First-principles data

Formula & Case & Method & Remark & Result \\
\hline
NH2/NH-terminated β-Si3N4(0001) (6.0 NH2 nm⁻², 6.0 NH nm⁻²) & band of the N-H stretch of weakly hydrogen-bonded NH bonded to Hf and Si (one mode per cell) at the reacting site before the step N-Hf(NH2)(NMe2)2* + NH3 → N-Hf(NH2)2(NMe2)* + HNMe2 (earlier: Hf(NMe2)4 binds at N-H and loses NMe2 as HNMe2, then NH3 replaces the grafted group's NMe2 with NH2, releasing HNMe2), 1.5 nm² cell & PBEsol & such values missed their lab check in r2SCAN+rVV10 & wave number (harmonic) 3430 cm⁻¹ \\
bare Mo(110) & band of the umbrella of CH3 bonded to Ga and Mo (one mode per cell) at the reacting site after the step GaMe3 → GaMe2* + Me*, 1.1 nm² cell & r2SCAN+rVV10 & such values missed their lab check in r2SCAN+rVV10; the product may have lower forms & wave number (harmonic) 1193 cm⁻¹; harmonic vibrational frequency upon H-to-D isotopic substitution 905 cm⁻¹ \\